Computed values

Formula; Case; Method; Remark; Result
hydrolysis of Si(OH)3–OSiH3 (a cluster mimicking SiO2) at the Si–O bond promoted by NH3(aq); 3 further explicit waters, etchant at 1 mol/L, associative path; ωB97M-V/C-PCM//B3LYP-D4; "this method missed its lab check; the change with temperature is unreliable"; log10(k_Eyring/s⁻¹) per bond at 80 °C with 1 mol/L etchant 1.0
splitting of the silicon model compound SiH(SiH3)2-SiH3 at the Si-Si bond by the NH2O⁻ anion in water; 3 further explicit waters, etchant at 1 mol/L, associative path; ωB97M-V/C-PCM//B3LYP-D4; "this method missed its lab check; the change with temperature is unreliable"; log10(k_Eyring/s⁻¹) per bond at 80 °C with 1 mol/L etchant 3.2
cleavage of the Si–O bond in the Al silicate model cluster Si(OH)3-OAl(OH)2(H2O) by aqueous HF2⁻; 3 further explicit waters, etchant at 1 mol/L, associative path; LC-ωPBE-D3(BJ)/SMD//B3LYP-D4; "this method missed its lab check; the change with temperature is unreliable; the metal has fewer neighbors than in many solids, so may react far more easily than its film; the metal may hold too few waters; forms with a further bridge, which can be much lower, were left out"; log10(k_Eyring/s⁻¹) per bond at 80 °C with 1 mol/L etchant 4.9
aqueous cleavage of the Si-O bond of Si(OH)2-O in the ring Si(OH)2O(Si(OH)2O) (a cluster model of strained SiO2) by water (helped by H3PO4); 3 further explicit waters, etchant at 1 mol/L, associative path; ωB97M-V/C-PCM//B3LYP-D4; "this method missed its lab check; the change with temperature is unreliable"; "log10(k_Eyring/s⁻¹) per bond at 80 °C with 1 mol/L etchant 5.4; log10(k_Eyring/s⁻¹) per bond at 160 °C with 1 mol/L etchant 4.5"
Si-H bond cleavage in Si(GeH3)3-H (SiGe cluster model) by aqueous HF; 3 further explicit waters, etchant at 1 mol/L, associative path; r2SCAN-D4/SMD//B3LYP-D4; "this method missed its lab check; the change with temperature is unreliable"; log10(k_Eyring/s⁻¹) per bond at 80 °C with 1 mol/L etchant -0.6
aqueous reaction Si(NHSiH3)(NH2)2-NH2 + HF2⁻ (Si–N scission, SiN_x cluster model); 3 further explicit waters, etchant at 1 mol/L, associative path; LC-ωPBE-D3(BJ)/SMD//B3LYP-D4; "this method missed its lab check; the change with temperature is unreliable; ωB97M-V's Si-N barriers are far below those from measured etch rates"; log10(k_Eyring/s⁻¹) per bond at 80 °C with 1 mol/L etchant 6.8
the aqueous cleavage of the Ti-O bond of Ti(OH)3-OTi(OH)3 (a cluster model of TiO2) by F⁻; 3 further explicit waters, etchant at 1 mol/L, a path on which the metal first binds the new group; PBE0-D3(BJ)/SMD//B3LYP-D4; "this method missed its lab check; the change with temperature is unreliable; the metal has fewer neighbors than in many solids, so may react far more easily than its film; the metal may hold too few waters; ωB97M-V's barriers on metals are below measured ones; forms with a further bridge, which can be much lower, were left out"; log10(k_Eyring/s⁻¹) per bond at 80 °C with 1 mol/L etchant 6.4
splitting of the silicon model compound SiH2(OH)-SiH2OH at the Si-Si bond by the HF2⁻ anion in water; 3 further explicit waters, etchant at 1 mol/L, associative path; ωB97M-V/C-PCM//B3LYP-D4; "this method missed its lab check; the change with temperature is unreliable"; log10(k_Eyring/s⁻¹) per bond at 80 °C with 1 mol/L etchant 1.9